a-SiO$_2$ slab with 4.1 surface OH per nm², reaction O-H* + RuCpEt(CO)2 → O-RuEt(CO)2* + CpH (RuCpEt(CO)2 = dicarbonyl(cyclopentadienyl)(ethyl)ruthenium) at a full inhibitor layer of acetic acid (bound by AcOH + OH* → C2H3O2* + H2O; 3.4 per nm²), 1.45 nm² cell, gas at 10 Pa by transition-state theory on rev-vdW-DF2//r2SCAN+rVV10 (remark: not checked against measurements; one patch of a glass that a learned potential made; the slab has a lower form; with estimated vibrations) -> log₁₀ of the net reaction rate per surface site (s⁻¹) at 150 °C, side reactions ignored -23.6, log₁₀ of the net reaction rate per surface site (s⁻¹) at 250 °C, side reactions ignored -19.5, log₁₀ of the net reaction rate per surface site (s⁻¹) at 350 °C, side reactions ignored -16.7
a-HfO$_2$ slab with 6.7 surface OH per nm², reaction [C8H17O3P]H* + HfCp(NMe2)3 → [C8H17O3P]Hf(C5H5)(NMe2)2* + HNMe2 (HfCp(NMe2)3 = (cyclopentadienyl)tris(dimethylamido)hafnium) at a full inhibitor layer of octylphosphonic acid (bound by OctPO3H2 + OH* → PC8H17O3* + H* + H2O; 5.0 per nm²), 1.19 nm² cell, gas at 10 Pa by transition-state theory on optB88-vdW//r2SCAN+rVV10 (remark: not checked against measurements; from a constrained structure, not a true saddle; one patch of a glass that a learned potential made; the final products' energy is unknown; the reference layer relaxed to a lower form; with estimated vibrations) -> log₁₀ of the net reaction rate per surface site (s⁻¹) at 150 °C, side reactions ignored -92.6, log₁₀ of the net reaction rate per surface site (s⁻¹) at 250 °C, side reactions ignored -76.3, log₁₀ of the net reaction rate per surface site (s⁻¹) at 350 °C, side reactions ignored -65.2